First-principles data

- C₂H₈BiGeNS₄ [P2₁], V_{S}× center, site 2a at 0.07 0.54 0.28, S-rich: r2SCAN+rVV10 formation energy E_f 1.64 eV